Formula  Symmetry  Functional  Remark  Magnetic moment per atom [μB per atom]
Pr$_{4}$Y$_{5}$Pt$_{6}$  R3, rhombohedral  DFT (r2SCAN)  4f moments left out  0.00
I-Cu$_{2}$WSe$_{4}$  -  HSE06+D3  -  0.00
ilmenite NaBiO$_{3}$  -  hybrid DFT (HSE06)  -  0.00
Cu2GaAl2  P-3m1  DFT (r2SCAN)  -  0.00